Simulation summary

At the r2SCAN ΔSCF on r2SCAN+rVV10 geometries level, a surface Hf atom (bonded to 5 O and H; 0.9 Å below the adsorbate-free surface's top heavy atom; one of 2 alike) beside reacted GeH4 (split into GeH3 (on O) and H (on Hf)) on HfO2(001) (monoclinic, clean surface) (coverage 0.95 per nm²) (remark: its lab check passed, but had no case like this; the surface is metastable, as it has a lower form; other products may be lower; less sure for a transition metal in a compound) shows an E_B(Hf 4f7/2) − E_B(substrate Hf 4f7/2) of -0.01 eV, a Hf 4f7/2 initial-state shift vs. the substrate line of -0.13 eV and a final-state relaxation term in BE(Hf 4f7/2) − BE(substrate Hf 4f7/2) of 0.12 eV.